First-principles data

formula	space group	case	functional	remark	result
CuBS2	I-42d	N on S's site	r2SCAN with HSE06 band edges	further charges may be stable	trap level Et − Ev (0/−1) 0.39 eV; trap depth Ec − Et (0/−1) 2.37 eV
AgBi3O2(PO4)2	P1	N-for-O substitution, 1a position with (x, y, z) = (0.21, 0.51, 0.73)	HSE	further charges may be stable	trap level Et − Ev (0/−1) 0.64 eV; trap depth Ec − Et (0/−1) 3.08 eV
alpha-Al2O3	R-3c	Ge on Al's site next to Zn on Al's site	HSE	-	trap level Et − Ev (+2/+1) 0.10 eV; trap depth Ec − Et (+2/+1) 8.01 eV; trap level Et − Ev (+1/0) 0.44 eV; trap depth Ec − Et (+1/0) 7.67 eV; trap level Et − Ev (0/−2) 6.13 eV; trap depth Ec − Et (0/−2) 1.98 eV
B-tantalum pentoxide	-	interstitial Si	r2SCAN with HSE06 band edges	further charges may be stable	trap level Et − Ev (+4/+3) 3.70 eV; trap depth Ec − Et (+4/+3) 0.99 eV
Zr3GeO8	I-42m	Gd-for-Zr substitution, 2a position with (x, y, z) = (0, 0, 0)	HSE	4f levels left out	trap level Et − Ev (+1/−1) 0.76 eV; trap depth Ec − Et (+1/−1) 4.97 eV
Sr6YRh(BO3)6	R-3	O vacancy, site 18f at 0.01 0.26 0.19	r2SCAN with HSE06 band edges	further charges may be stable	trap level Et − Ev (+2/+1) 2.10 eV; trap depth Ec − Et (+2/+1) 2.29 eV; trap level Et − Ev (+1/0) 3.83 eV; trap depth Ec − Et (+1/0) 0.56 eV
BaV8O21	P-1	Mo-for-vanadium substitution, crystallographic site 2i, (x, y, z) = (0.46, 0.18, 0.08)	DD-RSH-CAM	further charges may be stable	trap level Et − Ev (+1/0) 2.41 eV; trap depth Ec − Et (+1/0) 1.27 eV
stannite copper cadmium tin selenide	I-42m	Tb-for-Cd substitution	HSE	4f levels left out	trap level Et − Ev (+1/0) 0.61 eV; trap depth Ec − Et (+1/0) 0.00 eV
sodium triselenide	Pnma	N-for-Se substitution, Wyckoff 4c, x = 0.38, y = 0.25, z = 0.2	HSE	-	trap level Et − Ev (0/−1) 1.17 eV; trap depth Ec − Et (0/−1) 0.23 eV
cadmium pyroborate	P-1	Mn-for-Cd substitution	HSE	-	trap level Et − Ev (+2/+1) 0.23 eV; trap depth Ec − Et (+2/+1) 4.13 eV; trap level Et − Ev (+1/0) 1.87 eV; trap depth Ec − Et (+1/0) 2.49 eV
Ba2Y2O5	C2/m	N on O's site, site 4i at 0.34 0 0.62	HSE	-	trap level Et − Ev (+2/0) 1.30 eV; trap depth Ec − Et (+2/0) 3.05 eV; trap level Et − Ev (0/−1) 1.82 eV; trap depth Ec − Et (0/−1) 2.53 eV
Pb3GeO5	P21	Pb vacancy defect, 2a position with (x, y, z) = (0.01, 0, 0.02)	r2SCAN with HSE06 band edges	further charges may be stable	trap level Et − Ev (+2/−1) 0.88 eV; trap depth Ec − Et (+2/−1) 2.42 eV; trap level Et − Ev (−1/−2) 0.90 eV; trap depth Ec − Et (−1/−2) 2.41 eV
barium metatantalate	P-31m	interstitial H	r2SCAN with HSE06 band edges	-	trap level Et − Ev (+1/−1) 4.06 eV; trap depth Ec − Et (+1/−1) 1.87 eV
CsTeSe3	P21/c	Cs vacancy defect	r2SCAN+rVV10 with HSE06 band edges	-	trap level Et − Ev (0/−1) 0.03 eV; trap depth Ec − Et (0/−1) 1.28 eV
magnesium metagermanate ilmenite	-	Li-for-Mg substitution	r2SCAN with HSE06 band edges	further charges may be stable	trap level Et − Ev (0/−1) 1.50 eV; trap depth Ec − Et (0/−1) 4.43 eV
bixbyite indium oxide	Ia-3	complex formed by a C-for-O substitution and interstitial H	PBE0	the host may rearrange around C_O–H_i(+3)	trap level Et − Ev (+3/+1) 2.63 eV
hafnium silicate	I41/amd	complex formed by an Y-for-Hf substitution and interstitial H	HSE	-	trap level Et − Ev (+1/0) 0.03 eV; trap depth Ec − Et (+1/0) 7.21 eV; trap level Et − Ev (0/−2) 5.12 eV; trap depth Ec − Et (0/−2) 2.12 eV
defect chalcopyrite zinc thiogallate	-	antisite S on the Zn sublattice	HSE	-	trap level Et − Ev (+1/0) 0.74 eV; trap depth Ec − Et (+1/0) 2.80 eV; trap level Et − Ev (0/−2) 2.21 eV; trap depth Ec − Et (0/−2) 1.33 eV
Li4TaNb3O12	R3	antisite Li on the Nb sublattice, 3a position with (x, y, z) = (0, 0, 0.11)	HSE	-	trap level Et − Ev (+1/0) 1.81 eV; trap depth Ec − Et (+1/0) 3.30 eV; trap level Et − Ev (0/−4) 2.13 eV; trap depth Ec − Et (0/−4) 2.98 eV
In7AlAs8	F-43m	antisite As on the In sublattice, 4a position with (x, y, z) = (0, 0, 0)	HSE	further charges may be stable	trap level Et − Ev (+2/+1) 0.46 eV; trap depth Ec − Et (+2/+1) 0.23 eV
Be2SeS	I-42d	Al on Be's site	HSE	further charges may be stable	trap level Et − Ev (+1/−1) 3.58 eV; trap depth Ec − Et (+1/−1) 0.12 eV
WO2Cl2	Pmc21	Se on Cl's site	HSE	further charges may be stable	trap level Et − Ev (0/−1) 2.37 eV; trap depth Ec − Et (0/−1) 0.83 eV
Zn3TeS2	Cc	Te on Zn's site, site 4a at 0.04 0.4 0.03	r2SCAN with HSE06 band edges	-	trap level Et − Ev (−1/−2) 1.92 eV; trap depth Ec − Et (−1/−2) 0.66 eV
monosodium phosphoramidate	P63	F-for-O substitution	r2SCAN with HSE06 band edges	-	trap level Et − Ev (+1/−1) 4.63 eV; trap depth Ec − Et (+1/−1) 2.44 eV